Compound, System, Theory, Remark, Interlayer spacing between the facing atomic planes [Å], Electrostatic potential step (vacuum above minus below) [mV], Interlayer shear mode of rigid layers [cm-1], Interlayer breathing mode of rigid layers [cm-1], Mean electrostatic potential at the upper layer's atoms minus the lower's [mV]
parallel bilayer of GaSe-type InS in AbbA BccB stacking, "stacking written from the bottom layer up, anion sites capitalized", optB86b-vdW, not checked against measurements, 2.937, 9.0, 15.4, 26.6, 9.2